Task: estimate the r2SCAN on HSE06 geometries result for the Sb–vacancy pair (E center) (Sb_Ge–V_Ge) in Ge (at the measured lattice, charge -1, spin 1, about C3v symmetry, nucleus: Ge with 4 Ge at 2.45 to 2.46 Å, 4.24 Å from the atom with the most spin, mean of 3 alike) (remark: the ground state is unsure; probably depends on the cell's size; the isotropic part lacks core polarization).
Answer: ⁷³Ge isotropic HF parameter a -2.43 MHz and b(⁷³Ge) (hyperfine tensor with A∥ = a + 2b) -0.71 MHz